DFT results

tetragonal Cs₂Ca₂PAs (I4̄m2, no. 119) | DFT (r2SCAN) | theoretical bandgap energy: 1.95 eV
orthorhombic IrIn₂BiO₈ (Cmmm, no. 65), -1.6% biaxial strain in the (001) plane | DFT (r2SCAN) | theoretical bandgap energy: 0.20 eV